Simulation summary

Crystal & System & Method & Remark & Standard deviation over sites of the formation energy (charge -1) [eV] \\
\hline
an O vacancy holding one H in amorphous In-Sb oxide (In:Sb = 5:1) & Fermi level at the conduction band minimum, against ½O2 and ½H2 & HSE06 (relaxed in HSE06) & a learned potential made the glass; not checked against measurements; some of its traps are shallow in r2SCAN, and may ionise in a larger cell & 0.24 \\